Simulation summary

HSE06 run on MgInF₅ (space group C2/c, monoclinic) finished: calculated bandgap energy = 7.08 eV
r²SCAN run on W₂AlB₂ (041) (space group Cmmm, orthorhombic) finished: E_vac − EF = 4.65 eV
r²SCAN run on KZn₂(BO₃)F₂ (space group R32, rhombohedral) finished: magnetic moment = 0.00 μB/atom
r2SCAN+rVV10 run on chalcopyrite TlCuSe₂ finished: bulk modulus K = 58 GPa
r2SCAN, of the electrons alone, at long wavelengths run on Ba₂YInSe₅ (space group Cmc2₁, orthorhombic) finished: birefringence δ = 0.091, refractive index n = 2.470
r2SCAN+rVV10 run on K₂MgTe₂ (space group Ibam, orthorhombic) finished: magnetic moment = 0.00 μB/atom
HSE06, on the structure from r2SCAN+rVV10 run on Sn₂WO₅ (space group P2₁/c, monoclinic) finished: optical dielectric constant ε∞ calculated with HSE06 = 5.08
r²SCAN run on Cu₂CdSnSeS₃ (space group Cm, monoclinic) finished: lattice thermal conductivity along the a axis at room temperature from the Boltzmann transport equation with r2SCAN = 5.85 W m-1 K-1, phonon thermal conductivity along b at room temperature from r²SCAN Boltzmann transport calculations = 5.10 W m-1 K-1, lattice thermal conductivity κL in the c direction at room temperature from the phonon BTE with the r2SCAN functional = 5.12 W m-1 K-1, phonon mean free path at 50% cumulative lattice thermal conductivity at room temperature (BTE, r2SCAN) = 169.8 nm, mean κ_lat at room temperature with no phonon–isotope scattering (r2SCAN phonon BTE) = 5.30 W m-1 K-1, 4-phonon to total scattering rate ratio for heat-carrying modes (phonon BTE, r2SCAN, 300 K) = 18.6 %
r²SCAN run on Fe₂Ni₃ (space group C2/m, monoclinic) finished: average volume per atom = 11.1 Å³/atom
r²SCAN run on LaAgAl6 (space group P4/mmm) finished: magnetic moment = 0.00 μB/atom
r²SCAN run on UWO₅ (space group Pcca, orthorhombic) finished: average volume per atom = 14.2 Å³/atom
r²SCAN run on CsLi₆NbO₆ (101̄1) (space group R3̄m, rhombohedral) finished: surface energy = 0.48 J m⁻²